LaRu2GeP [I4mm], neutral Ru vacancy, 25-atom cell | HSEsol | density of states within about 0.4 eV of the Fermi energy: 0.358 states/eV per atom
Mg2Cd4ZnSe7 [R3m], V_{Cd}^{0} (site 3 of 4), 42 atoms per supercell, pure elements as reference | r²SCAN | E_f: 3.79 eV
rutile SnO2 [P42/mnm] | M08-HX | computed widest gap in the density of states around E_F: 6.993 eV | computed HOMO-LUMO energy gap ΔE_HL: 6.993 eV [experimental value: band gap = 3.7 eV (n-type)]
RaCoO6At [P312] | r2SCAN+rVV10 | directionally averaged hole effective mass (harmonic mean): 3.802 m_0
3C-SiC [F-43m], Br_{C}, 6.25% Br doping | PBEsol (remark: doubtful) | total spin moment m_s of the cell: 0.176 μ_B | maximum site-projected spin moment: 0.004 μ_B
HfTi2C2N [P3m1] | optB86b-vdW | density of states within about 0.4 eV of the Fermi energy: 0.227 states/eV per atom
La6RhCo2 [P-31m], (11-20) surface, 7.0 Å film | AM05 (remark: doubtful: it includes the strain energy of another functional's geometry) | surface formation energy: 1.04 J/m^2
Nb4InGaB2 [P-6m2] | WC | density of states within about 0.4 eV of the Fermi energy: 0.340 states/eV per atom
CoPdGe2Si2 [R3m], (11-20) surface plane, 4.0 Å thick film | r²SCAN | surface formation energy: 1.12 J/m^2
Ta4Rh3 [P6/mmm], O_{i}^{0}, supercell of 28 atoms | HSE06 (remark: doubtful: the average over energy may be far from the value at the Fermi level itself, and can even change the other way) | density of states within about 0.4 eV of the Fermi energy: 0.502 states/eV per atom
TaAl2 [Pnma], V_{Al}^{0} (site 1 of 2), supercell of 24 atoms | r²SCAN | density of states within about 0.4 eV of the Fermi energy: 0.342 states/eV per atom
YCuMo2O8 [P-1] | G0W0+BSE | electron–hole binding energy of the lowest direct excitonic state: 0.480 eV
MnIr4 [I4/m] | r²SCAN (remark: not the ground state) | total magnetic moment per atom: 0.68 Bohr magnetons per atom
Al5PSb4 [I-4] | PBEsol | lattice parameter a: 9.499 Å | c lattice constant: 6.014 Å | density: 3.996 g/cc | mean nearest-neighbor separation: 2.524 Å | closest atom–atom distance: 2.397 Å
YAu2Ga2 [Cmme] | PBEsol | density of states within about 0.4 eV of the Fermi energy: 0.433 states/eV per atom
Ga2AlPAs2 [Cm], Sb_{As}, 1-in-10 replacement | r²SCAN | substitution energy: 0.81 eV
Ta4FeP [P4/mcc], Fe_{Ta}^{0}, supercell of 24 atoms | PBEsol | density of states within about 0.4 eV of the Fermi energy: 0.847 states/eV per atom | spin polarisation near the Fermi level: -2.46 % | total spin moment m_s of the cell: 0.810 μ_B | maximum site-projected spin moment: 1.332 μ_B
Ru2Pt3 [R-3m], (10-11) surface plane, 7.0 Å thick film | HSEsol | computed band gap E_g: 0.00 eV
HfTi3C2N2 [P4mm], Mo_{Ti} (site 1 of 3), 1-in-12 replacement | r2SCAN+rVV10 | substitution energy: 3.14 eV
PtSSe [C2/m] | r2SCAN+D3(BJ) | average volume per atom: 20.0 Å^3/atom
ZnIn2GeN4 [Fmm2] | TPSSh | median optical transition energy: 6.608 eV
Hf3TiC4 [C2/m], Zr_{Ti}, 1-in-6 replacement | r²SCAN | lattice parameter a: 5.621 Å | unit-cell edge length b: 3.245 Å | c lattice constant: 21.22 Å | ⟨d_NN⟩ (dopant site, 6-fold coordination): 2.302 Å | volume change per atom: 1.056 %
Ca2Pt3Sb [R-3m], neutral Sb-on-Pt antisite, 24-atom cell | PBEsol | density of states within about 0.4 eV of the Fermi energy: 0.397 states/eV per atom
TaNb4Si3 [C2/c], Ge_{Si} (next to 8 Nb and 2 Si), 1-in-12 replacement | PET-MAD-S 1.6 (machine-learned potential) | substitution energy: 0.60 eV